* silicon-I, Pd_Si center, charge -1, spin 1/2, about C1 symmetry, nucleus: Pd with 4 Si at 2.31 to 2.36 Å, part of the defect and with the most spin: r²SCAN on HSE06 geometries (remark: transition-metal guests' couplings missed their lab check; not the lowest state that a search found; the ground state is unsure; the orbital term is left out, and may be large) anisotropic hyperfine parameter b for ¹⁰⁵Pd (A∥ = a + 2b) -20.1 MHz